First-principles data

With MACE-MPA-0 (machine-learned potential), we obtain for tetragonal Mg2LaNbO6 [I4/m, #87] (remark: without LO-TO splitting) a highest zone-center phonon frequency of 851 cm-1.
Calculations on trigonal WRhAl [P3_112, #151] with PBEsol (remark: without LO-TO splitting) yield a highest zone-center phonon frequency of 355 cm-1.
With rVV10, we obtain for TiMo3S4Te4 [P3m1] (+1% uniaxial strain along [11-20]) (remark: without LO-TO splitting) a highest zone-center phonon frequency of 398 cm-1.
Calculations on trigonal ordered W0.75Mo0.25S1.25Se0.75 [P3m1, #156] with rVV10 (remark: without LO-TO splitting) yield a highest zone-center phonon frequency of 436 cm-1.
Calculations on orthorhombic Hf3Ti2In [Cmmm, #65] with HSE06 (remark: without LO-TO splitting) yield a highest zone-center phonon frequency of 255 cm-1.
With HSE03, we obtain for VRu2Zn [P4/mmm] (-1.5% uniaxial strain along [110]) (remark: without LO-TO splitting) a highest zone-center phonon frequency of 298 cm-1.
Calculations on GaAl2N3 [Immm] (at 6 GPa) with r2SCAN (remark: without LO-TO splitting) yield a highest zone-center phonon frequency of 694 cm-1.
With rVV10, we obtain for trigonal HgAlSBr [P3m1, #156] (remark: without LO-TO splitting) a highest zone-center phonon frequency of 485 cm-1.
With PET-OMat-S (machine-learned potential), we obtain for tetragonal cobalt distannide [I4/mcm, #140] (uniaxial strain ∥ [100]: +2.4%, transverse dimensions constant) (remark: without LO-TO splitting) a highest zone-center phonon frequency of 206 cm-1.
Calculations on monoclinic ordered Mg0.25Cd0.25Hg0.5S [Pm, #6] with r2SCAN (remark: without LO-TO splitting) yield a highest zone-center phonon frequency of 336 cm-1.
Calculations on orthorhombic InBiS3 [Cmc2_1, #36] with r2SCAN+D3(BJ) (remark: without LO-TO splitting) yield a highest zone-center phonon frequency of 298 cm-1.
With PBEsol, we obtain for cubic MgZrCu4 [F-43m, #216] (remark: without LO-TO splitting) a highest zone-center phonon frequency of 314 cm-1.
With PBEsol, we obtain for triclinic ordered CuGa0.5Al0.5Se0.5S1.5 [P1, #1] (remark: without LO-TO splitting) a highest zone-center phonon frequency of 427 cm-1.
With SevenNet-l3i5 (machine-learned potential), we obtain for rhombohedral HfV2C2 [R-3m, #166] (remark: without LO-TO splitting) a highest zone-center phonon frequency of 609 cm-1.
Calculations on orthorhombic Au2SiS3 [Cmc2_1, #36] with r2SCAN+D3(BJ)-ATM (remark: without LO-TO splitting) yield a highest zone-center phonon frequency of 544 cm-1.
Calculations on tetragonal diplatinum silicide [I4/mmm, #139] (+2.4% biaxial strain parallel to (100)) with AM05 (remark: without LO-TO splitting) yield a highest zone-center phonon frequency of 338 cm-1.
With r2SCAN, we obtain for trigonal silver aluminium sulfide [P3m1, #156] (+3% biaxial strain parallel to (0001)) (remark: without LO-TO splitting) a highest zone-center phonon frequency of 418 cm-1.
Calculations on tetragonal BaScSn [P4/nmm, #129] with SevenNet-l3i5 (machine-learned potential) (remark: doubtful: it relaxed to a cell whose proportions differ from the given one's by over 8%; without LO-TO splitting) yield a highest zone-center phonon frequency of 177 cm-1.
Calculations on orthorhombic ScZr4Cd [Cmmm, #65] with r2SCAN (remark: doubtful: it relaxed to a cell whose proportions differ from the given one's by over 8%; without LO-TO splitting) yield a highest zone-center phonon frequency of 195 cm-1.
With MACE-MPA-0 (machine-learned potential), we obtain for monoclinic Bi2Si2O7 [C2/m, #12] (remark: without LO-TO splitting) a highest zone-center phonon frequency of 1017 cm-1.
With PET-OMat-S (machine-learned potential), we obtain for orthorhombic W2CuRh [Pmm2, #25] (remark: without LO-TO splitting) a highest zone-center phonon frequency of 225 cm-1.
With r2SCAN, we obtain for rhombohedral magnesium cyanamide [R-3m, #166] (+1% biaxial strain parallel to (11-20)) (remark: without LO-TO splitting) a highest zone-center phonon frequency of 2160 cm-1.
With MACE-MPA-0 (machine-learned potential), we obtain for tetragonal ordered Ir2Ge0.5Si0.5 [P4/mmm, #123] (keeping the Ni4GeSi lattice) (remark: doubtful: it relaxed to a cell whose proportions differ from the given one's by over 8%; without LO-TO splitting) a highest zone-center phonon frequency of 489 cm-1.
Calculations on CdY2Ag [P4/mmm] (-2.4% biaxial strain in the (001) plane) with r2SCAN (remark: without LO-TO splitting) yield a highest zone-center phonon frequency of 142 cm-1.
With PET-OMat-S (machine-learned potential), we obtain for trigonal InGa5Sb6 [P3m1, #156] (ε_biax = -3% in the (10-10) plane, all other strains zero) (remark: without LO-TO splitting) a highest zone-center phonon frequency of 223 cm-1.
With PET-OMat-S (machine-learned potential), we obtain for cubic Laves phase NbCr2 (uniaxial strain ∥ [110]: +2.4%, transverse dimensions constant) (remark: without LO-TO splitting) a highest zone-center phonon frequency of 370 cm-1.
With PBEsol, we obtain for rhombohedral Al7N4Sb3 [R3m, #160] (remark: without LO-TO splitting) a highest zone-center phonon frequency of 764 cm-1.
With r2SCAN, we obtain for monoclinic ordered Mg0.5Zn0.25Cd0.25Te [Pm, #6] (-1.2% biaxial strain parallel to (001)) (remark: without LO-TO splitting) a highest zone-center phonon frequency of 269 cm-1.
With SevenNet-l3i5 (machine-learned potential), we obtain for CsIrSe2 [P-3m1] (remark: without LO-TO splitting) a highest zone-center phonon frequency of 185 cm-1.
With HSE06, we obtain for orthorhombic MgHg2Te3 [Imm2, #44] (under 6 GPa pressure) (remark: without LO-TO splitting) a highest zone-center phonon frequency of 303 cm-1.
With SevenNet-l3i5 (machine-learned potential), we obtain for rhombohedral AgCuBr6 [R-3, #148] (remark: doubtful: it relaxed to a cell whose proportions differ from the given one's by over 8%; without LO-TO splitting) a highest zone-center phonon frequency of 191 cm-1.
Calculations on rhombohedral ordered Mg0.2Cd0.4Hg0.4Te [R3m, #160] (+1% biaxial strain parallel to (0001)) with PET-OMat-S+D3(BJ) (machine-learned potential) (remark: without LO-TO splitting) yield a highest zone-center phonon frequency of 257 cm-1.